{"compound": "H-covered Si(001)-2×1, with one Ge atom just under the site", "system": "reaction PH3(g) + H* → PH2* + H2(g) (exchange with a surface group; the two bonds swap partners) at a surface Si atom, 2.36 nm² cell", "method": "ωB97M-V//r2SCAN+rVV10 with a CCSD(T) cluster correction", "remark": "not checked against measurements", "activation barrier (from the adsorbed state) [eV]": 2.54, "transition-state energy (relative to the separated reactants) [eV]": 2.26, "reverse barrier (from the adsorbed products) [eV]": 2.55, "overall barrier (largest rise from any state to a later one, desorption included) [eV]": 2.54}
{"compound": "m-ZrO2(-111) fluorinated to 18.0 F per nm²", "system": "ligand transfer F* + Sn(acac)2 → acac* + SnF(acac), which hands acac to a top Zr atom (originally bonded to 5 F and 3 O), 1.33 nm² cell", "method": "r2SCAN+rVV10", "remark": "this method missed its lab check on barriers; a lower path may exist; the saddle covers only part of the step; the starting site has a lower form; the surface is metastable, as it has a lower form", "activation barrier (from the adsorbed state) [eV]": 0.16, "transition-state energy (relative to the separated reactants) [eV]": -0.62, "reverse barrier (from the adsorbed products) [eV]": 1.22, "overall barrier (largest rise from any state to a later one, desorption included) [eV]": 1.16}
{"compound": "clean germanium (100) surface with p(2×2) ordering of buckled dimers", "system": "reaction AsH3 → AsH2* + H*, 1.28 nm² cell", "method": "HSE06-D3(BJ)//r2SCAN+rVV10", "remark": "r2SCAN+rVV10 missed its lab check on barriers; a lower path may exist", "activation barrier (from the adsorbed state) [eV]": 0.50, "transition-state energy (relative to the separated reactants) [eV]": -0.47}
{"compound": "H-terminated Si(100)-(2×1), one H per dimer atom", "system": "etch step (*Si)2(*SiH)SiF + HF(g) → (*Si)(*SiH)SiF2 + *SiH (HF breaking the Si-Si back bond), 1.18 nm² cell", "method": "ωB97M-V//r2SCAN+rVV10", "remark": "r2SCAN+rVV10 missed its lab check on barriers", "activation barrier (from the adsorbed state) [eV]": 1.79, "transition-state energy (relative to the separated reactants) [eV]": 1.41, "reverse barrier [eV]": 2.30}
{"compound": "β-Si3N4(0001) with 6.0 NH2 and 6.0 NH per nm²", "system": "reaction N-H* + SiH2(NHtBu)2 → N-SiH(NHtBu)2* + H2 (first ligand exchange), 1.50 nm² cell", "method": "r2SCAN+rVV10", "remark": "this method missed its lab check on barriers; a higher saddle may lie on the way", "activation barrier (from the adsorbed state) [eV]": 1.35, "transition-state energy (relative to the separated reactants) [eV]": 0.72, "reverse barrier (from the adsorbed products) [eV]": 1.91, "overall barrier (largest rise from any state to a later one, desorption included) [eV]": 1.35}
{"compound": "Cl-passivated Si(001)-(2×1) with −1.5% biaxial in-plane strain", "system": "reaction C (second layer) + Si (top layer) → C (top layer) + Si (second layer) (direct exchange between the top two layers; the two bonded atoms swap places directly, with no adatom or vacancy to help), 2.29 nm² cell", "method": "rev-vdW-DF2//r2SCAN+rVV10", "remark": "not checked against measurements", "activation barrier [eV]": 3.23, "reverse barrier (from an intermediate) [eV]": 1.99}
{"compound": "geminal-silanol-terminated α-quartz SiO2(0001) (9.7 OH nm⁻²)", "system": "etch step (*O)Si(OH)3 + H2O(g) → *OH + Si(OH)4(g) (H2O breaking the last Si-O back bond; once the site has reacted with 1 H2O), 1.44 nm² cell", "method": "HSE06-D3(BJ)//r2SCAN+rVV10 with a CCSD(T) cluster correction", "remark": "r2SCAN+rVV10 missed its lab check on barriers; a higher saddle may lie on the way", "activation barrier (from the adsorbed state) [eV]": 1.58, "transition-state energy (relative to the separated reactants) [eV]": 0.96, "reverse barrier (from the adsorbed products) [eV]": 1.24}
{"compound": "amorphous HfO2 with 6.7 OH per nm²", "system": "reaction SiPh(OMe)3 → SiPh(OMe)2* + OMe* (SiPh(OMe)3 = trimethoxy(phenyl)silane), 1.19 nm² cell", "method": "r2SCAN+rVV10", "remark": "this method missed its lab check on barriers; a lower path may exist; a proton moves first, over the path's highest saddle; includes a surface proton's move; one patch of a glass that a learned potential made; other bonds change too", "activation barrier (from the adsorbed state) [eV]": 0.05}
{"compound": "AlN(10-10) with full NH2 coverage of the surface Al sites and full H coverage of the surface N sites (one per site)", "system": "reaction N-AlMeCl* + NH3 → N-AlCl(NH2)* + CH4 (co-reactant's ligand exchange; following N-H* + AlMe2Cl → N-AlMeCl* + CH4; the grafted Al is bonded to one N and one NH2 of the surface), 0.93 nm² cell", "method": "RPBE//r2SCAN+rVV10", "remark": "r2SCAN+rVV10 missed its lab check on barriers", "activation barrier (from the adsorbed state) [eV]": 1.48, "transition-state energy (relative to the separated reactants) [eV]": 1.54, "reverse barrier (from the adsorbed products) [eV]": 2.44, "overall barrier (largest rise from any state to a later one, desorption included) [eV]": 1.54}
{"compound": "clean (0001) facet of Ru", "system": "reaction C6H18NSi2* + H2O → SiMe3(NHSiMe3) + OH* at a full inhibitor layer of hexamethyldisilazane (bound by SiMe3(NHSiMe3) → Si2C6H18N* + ½ H2; 1.9 per nm²), 1.57 nm² cell", "method": "RPBE//r2SCAN+rVV10", "remark": "r2SCAN+rVV10 missed its lab check on layers' densities and losses", "activation barrier (from the adsorbed state) [eV]": 1.27, "transition-state energy (relative to the separated reactants) [eV]": 1.22, "largest barrier from a minimum on the path itself [eV]": 0.91, "reaction energy (from the separated reactants to the adsorbed products) [eV]": 0.00, "reaction energy (from the separated reactants to the separated products) [eV]": -1.25, "desorption energy of the gaseous product [eV]": -1.25}
{"compound": "bare Pt(111) facet", "system": "reaction Hf(NMe2)4 → Hf(NMe2)3* + NMe2* (dissociative adsorption), 1.07 nm² cell", "method": "RPBE//r2SCAN+rVV10", "remark": "r2SCAN+rVV10 missed its lab check on barriers; a higher saddle may lie on the way; crowded by its periodic images; its electronic state is in doubt; the saddle covers only a later part of the step", "activation barrier (from the adsorbed state) [eV]": 1.11, "transition-state energy (relative to the separated reactants) [eV]": 0.91, "reverse barrier [eV]": 0.08}
{"compound": "Si4O5N2 glass", "system": "reaction Si-O + NH3 → Si-NH2 + H-O of one molecule with one Si-O bond, at the bond with the lowest transition state found", "method": "r2SCAN+rVV10", "remark": "barely checked against measurements; a learned potential made the glass; probably about 0.2 eV too low, to judge by coupled cluster on molecules", "activation barrier (from the molecule's lowest state beside the bond) [eV]": 0.59}
{"compound": "fully strained Si0.75Ge0.25(001)-(2×1) on the Si lattice, H-covered, in-plane strain −1.0%", "system": "reaction Si3H8(g) + H* → SiH3* + Si2H6(g) (exchange with a surface group; the molecule's Si atom gives one of its own H atoms to the leaving group, and takes the surface's) at a surface Si atom, 2.36 nm² cell", "method": "rev-vdW-DF2//r2SCAN+rVV10", "remark": "not checked against measurements; one random arrangement of the alloy", "activation barrier (from the adsorbed state) [eV]": 1.80, "transition-state energy (relative to the separated reactants) [eV]": 1.35, "reverse barrier (from the adsorbed products) [eV]": 1.86, "overall barrier (largest rise from any state to a later one, desorption included) [eV]": 1.80}
{"compound": "clean (111) facet of Cu", "system": "reaction RuO4 → RuO4* (between the inhibitors) at a full inhibitor layer of benzotriazole (bound by benzotriazole → C6H4N3* + ½ H2; 4.7 per nm²), less one molecule per cell,, 1.48 nm² cell", "method": "r2SCAN+rVV10", "remark": "not checked against measurements; the adsorbed precursor is ionized, so this holds only at about one per cell; the inhibitors move aside, over an unknown barrier; the top may be a constrained point on the way into the layer", "activation barrier (from the adsorbed state) [eV]": 0.23}
{"compound": "amorphous WO3 with an OH density of 4.1 nm⁻², as a model of native W oxide", "system": "reaction O-H* + HfCl4 → O-HfCl3* + HCl, 1.46 nm² cell", "method": "rev-vdW-DF2//r2SCAN+rVV10", "remark": "r2SCAN+rVV10 missed its lab check on barriers; one patch of a glass that a learned potential made", "activation barrier (from the adsorbed state) [eV]": 0.42, "transition-state energy (relative to the separated reactants) [eV]": -0.61}
{"compound": "bare W(110) facet", "system": "reaction BCl3 → BCl2* + Cl* (dissociative adsorption), 1.13 nm² cell", "method": "RPBE//r2SCAN+rVV10", "remark": "r2SCAN+rVV10 missed its lab check on barriers", "activation barrier (from the adsorbed state) [eV]": 0.14, "transition-state energy (relative to the separated reactants) [eV]": -0.71, "reverse barrier [eV]": 0.89}